With DFT-PBEsol, we obtain for a substitutional Cd dopant (Cd_{In}) in bcc In (sublattice concentration 1/32) (remark: doubtful) a substitution energy of 0.00 eV.

Calculations on B on the Ge site (B_{Ge}) (next to 1 Ge and 3 Si) in hexagonal Ge₃Si in #186 (-1.6% (0001) epitaxial strain, dopant fraction 1/24) with DFT-PBE (remark: doubtful: it includes the strain energy of another functional's geometry) yield a substitution energy of 0.46 eV.

With DFT-PBEsol, we obtain for Cd substituting for Ga in Be4ReGa in F-43m (1 in 4) (remark: doubtful) a substitution energy of 1.37 eV.

Calculations on Ta on the Nb site (Ta_{Nb}) in hexagonal NbMoB₄ in #191 (sublattice concentration 1/4) with DFT (r2SCAN) (remark: doubtful: it includes the strain energy of another functional's geometry) yield a substitution energy of 0.06 eV.

Calculations on Br on the Se site (Br_{Se}) in rhombohedral WMoS₃Se in #160 (-1.5% biaxial strain in the (0001) plane (indexed on the ordered cell), 1 in 4) with rev-vdW-DF2 yield a substitution energy of 1.12 eV.

With PET-OMat-S (machine-learned potential), we obtain for P on the S site (P_{S}) in hexagonal NbWS₂Se₂ in #187 (sublattice concentration 1/8) (remark: doubtful: it includes the strain energy of another functional's geometry) a substitution energy of 1.22 eV.

Calculations on Al on the Ge site (Al_{Ge}) (4-fold site) in orthorhombic Ge₃Si₃N₈ in #44 (sublattice concentration 1/6) with PET-OMat-S+D3(BJ) (machine-learned potential) yield a substitution energy of -1.05 eV.

With r²SCAN+D3(BJ), we obtain for P on the Te site (P_{Te}) (site 3 of 9) in triclinic Bi₂Sb₄Te₉ in #1 (sublattice concentration 1/18) a substitution energy of 1.17 eV.

Calculations on Ag on the Zn site (Ag_{Zn}) in monoclinic Cd₃ZnS₃Se in #6 (sublattice concentration 1/4) with SCAN (remark: doubtful: it includes the strain energy of another functional's geometry) yield a substitution energy of 2.43 eV.

With DFT-PBEsol, we obtain for Bi substituting for Ge in pyrochlore Y2Ge2O7 in Fd-3m (1 in 8) (remark: doubtful: it includes the strain energy of another functional's geometry) a substitution energy of 3.76 eV.

With PET-OMat-S (machine-learned potential), we obtain for Hg substituting for In (site 2 of 2) in In2GaSb3 in P3m1 (1 in 8) a substitution energy of 0.63 eV.

Calculations on C on the N site (C_{N}) (site 1 of 2) in orthorhombic MgSiN₂ in #33 (sublattice concentration 1/16) with DFT-PBE (remark: doubtful: it includes the strain energy of another functional's geometry) yield a substitution energy of 4.08 eV.

Calculations on In substituting for Ti in TiMoS2Te2 in P3m1 (1 in 4) with DFT (LDA) (remark: doubtful: it includes the strain energy of another functional's geometry) yield a substitution energy of 3.05 eV.

With PBE+D3(BJ), we obtain for P on the S site (P_{S}) (site 4 of 4) in hexagonal TaMo₃S₈ in #187 (sublattice concentration 1/24) a substitution energy of 1.76 eV.

Calculations on Hg on the Na site (Hg_{Na}) in ilmenite NaBiO₃ (sublattice concentration 1/6) with MACE-MPA-0 (machine-learned potential) yield a substitution energy of 2.32 eV.

Calculations on Sb substituting for Se (site 8 of 9) in Sn5SSe9 in P3m1 (1 in 27) with PBEsol+D3(BJ) (remark: doubtful: it includes the strain energy of another functional's geometry) yield a substitution energy of 1.34 eV.